Calculations on rock-salt InN (Fm-3m, No. 225) with PW91 yield a density of electronic states g(E) within roughly 0.4 eV on either side of the Fermi level of 0.024 states/eV per atom.
Calculations on ZrTaC2 (P4/mmm, No. 123) with DFT (LDA) (remark: doubtful) yield a density of electronic states g(E) within roughly 0.4 eV on either side of the Fermi level of 0.288 states/eV per atom.
With r²SCAN+SOC, we obtain for HfMoCN (P3m1) a density of electronic states g(E) within roughly 0.4 eV on either side of the Fermi level of 0.369 states/eV per atom.
Calculations on YPd3N2I2 (Cc, No. 9) with DFT-PBE yield a density of electronic states g(E) within roughly 0.4 eV on either side of the Fermi level of 0.400 states/eV per atom.
With DFT-PBEsol, we obtain for a neutral Mg vacancy (site 1 of 7) in LiMg14Zr (Amm2) (32-atom cell) a density of electronic states g(E) within roughly 0.4 eV on either side of the Fermi level of 0.496 states/eV per atom.
Calculations on W-site Zr (Zr_W) in WMo2 (P-3m1, No. 164) (1 in 9) with AM05 yield a density of electronic states g(E) within roughly 0.4 eV on either side of the Fermi level of 0.583 states/eV per atom.
With DFT-PBEsol, we obtain for N-site O (O_N) (site 3 of 3) in ordered Ta0.4Nb0.6N (P-6m2, No. 187) (20% O) a density of electronic states g(E) within roughly 0.4 eV on either side of the Fermi level of 0.281 states/eV per atom.
Calculations on pyrite-type PdSe2 with DFT-PBE yield a density of electronic states g(E) within roughly 0.4 eV on either side of the Fermi level of 0.563 states/eV per atom.